Computed values

[DFT (LDA)] NaCd2InS4 (space group Cm): electron effective mass m* = 0.16 m_e
[DFT (LDA)] BeO (space group P4_2/mnm, tetragonal), +2% equibiaxial strain in (100): electron effective mass m* = 0.59 m_e
[HISS] SrOsF6 (space group R-3, rhombohedral) (remark: doubtful): electron effective mass m* = 7.74 m_e
[DFT-PBEsol] Cd3Zn3Se5Te (space group P3m1, trigonal), +1.6% biaxial (0001) strain at constant perpendicular cell length: electron effective mass m* = 0.06 m_e
[rSCAN] La2NiHgO6 (space group R-3, rhombohedral): electron effective mass m* = 2.10 m_e
[HLE17] ordered MgS0.25Se0.5Te0.25 (space group C2, monoclinic): electron effective mass m* = 0.27 m_e
[WC] BaCaBiBr (space group R-3m), -4.5% uniaxial strain along [1-100], other dimensions held: electron effective mass m* = 0.22 m_e
[N12] RbKSe5 (space group Cm, monoclinic): electron effective mass m* = 0.54 m_e
[r2SCAN+D3(BJ)] C14H12N2O4 (space group P-1) (remark: doubtful): electron effective mass m* = 3.08 m_e
[DFT-HSE06] MgSnSeTe (space group P6_3mc, hexagonal), at the lattice parameters of CdSnSeTe: electron effective mass m* = 0.36 m_e
[AM05] Li4CuBr5 (space group R3m, rhombohedral): electron effective mass m* = 0.36 m_e
[DFT-PBEsol] ordered Sn0.5Ge0.5O2 (space group Cmmm, orthorhombic), +1.2% equibiaxial strain in (100): electron effective mass m* = 0.17 m_e
[rVV10] C2Cl4N3P (space group Cmcm, orthorhombic), uniaxial [001] strain of -1% (remark: doubtful): electron effective mass m* = 3.37 m_e
[r2SCAN+rVV10] Li4H16PN3C4O12 (space group P1, triclinic): electron effective mass m* = 0.72 m_e
[DFT-PBEsol] AlN (space group Fm-3m, cubic), uniaxial [001] strain of -1.5%: electron effective mass m* = 0.40 m_e
[rVV10] C7H5Br2NO2 (space group P-1, triclinic), uniaxial [010] strain of +1% (remark: doubtful): electron effective mass m* = 5.92 m_e